At the PBE0-D3(BJ)/SMD//B3LYP-D4 level, the aqueous reaction ZrF3-OSi(OH)3 + F⁻ (Zr–O cleavage, Zr silicate cluster model) (3 additional explicit water molecules, 1 M etchant, pathway in which the metal first binds the incoming group) (remark: this method missed its lab check; rough, as its top isn't a saddle; the metal has fewer neighbors than in many solids, so may react far more easily than its film; the metal may hold too few waters; ωB97M-V's barriers on metals are below measured ones; forms with a further bridge, which can be much lower, were left out) shows a free energy of activation ΔG_act (25 °C, max. rise from reactants or any prior minimum) of 43.1 kJ mol⁻¹ and a log10 of the reaction rate per bond in 1/s from the Eyring equation at 25 °C with 1 M etchant of 5.2.

According to RPBE on r²SCAN geometries, Be migration by the vacancy mechanism in TiN (Fm-3m) (on N's site, paired with a vacancy of N, rich limits set by the pure elements or spontaneous vacancies, ignoring other compounds) (remark: the same calculation in r2SCAN missed its lab check; diffusion in real samples may be far faster) has a Ti-rich activation energy for diffusion via equilibrium vacancies of 1.98 eV and a N-rich activation energy for diffusion via equilibrium vacancies of 3.74 eV.

At the rev-vdW-DF2 level, the band of the bend of CH bonded to two C and N (mixed with the rock of CH3 bonded to C; C-C stretch of CH3 bonded to C; the lower in wavenumber of 2 such; 2 modes per cell) at the reacting site after the step SiH3(NiPr2) → SiH3* + NiPr2* on uncovered (110) face of molybdenum (A_cell = 1.1 nm²) (remark: not checked against measurements; the product may have lower forms) shows a surface-normal component of the infrared intensity per cell of 0.0 km/mol.

At the PBEsol on r²SCAN+rVV10 geometries level, perovskite BaZrO3 with 1 Ga substituting for Zr and 1 H interstitial per 8 formula units (unstressed, most stable arrangement identified, Pm space group, pseudo-cubic notation with a ≤ b ≤ c) (remark: not checked against measurements; its symmetry isn't settled) shows an a-axis Born effective charge averaged over the Ga atoms of 3.88 e, an average Born dynamical charge of Ga along b of 4.02 e, a mean Ga Born charge Z* parallel to the c axis of 3.51 e, an a-axis Born effective charge averaged over the O atoms of -2.87 e, an average Born dynamical charge of O along b of -2.85 e and a mean O Born charge Z* parallel to the c axis of -2.82 e.

At the rev-vdW-DF2 level, the reaction Ru(CH2CHCH2)2(cod)* → Ru(CH2CHCH2)(cod)* + CH2CHCH2* on Ru(0001) precovered with 7.5 NH per nm² (1.59 nm² cell, cod: 1,5-cyclooctadiene) (remark: the layer has a lower arrangement that the search missed) shows a ruthenium-carbon distance in the activated complex (bond being broken) of 2.70 angstrom, an absolute value of the transition-state imaginary frequency, frozen slab of 53 1/cm, a net atomic Bader charges summed over the adsorbate in the transition state of -0.23 e and a zero-point energy correction to the forward activation energy of -0.11 eV.

According to PBE0-D3(BJ)//ωB97X-D3(BJ), gaseous WF6(thf) (name: hexafluoro(tetrahydrofuran)tungsten) (remark: not checked against measurements) has a vertical IP of 10.80 eV, an adiabatic ionization energy (AIE) with the cation as a loose complex of fragments of 8.99 eV, an EA_v of 1.52 eV, an adiabatic EA (anion relaxes to weakly associated fragments) of 3.08 eV and a vertical detachment energy of the anion (weakly bound fragments) of 3.80 eV.

At the r²SCAN+rVV10 level, the etch step COF2(g) → COF (on 1 La and 1 O) + F (on 3 La), with the surface's La-O formed (COF2 breaking its C-F bond) on bare hexagonal La2O3(0001) (1.20 nm² cell) (remark: not checked against measurements; the path starts from an adduct; the saddle covers only a later part of the step; the saddle covers only part of the step) shows an energy barrier for the reverse reaction of 0.71 eV.

At the r²SCAN+rVV10//rev-vdW-DF2 level, CH2CHCH on the Al/Rh-terminated (110) surface of RhAl at an initial I coverage of 3.0 atoms nm⁻² (lateral cell area: 1.01 nm²) (remark: the same calculation in rev-vdW-DF2 missed its lab check on clean surfaces) shows a formation energy ΔEf with respect to gaseous CH4 and H2 of 3.38 eV and an adsorption energy penalty vs. the clean surface (positive = weaker binding) of -0.07 eV.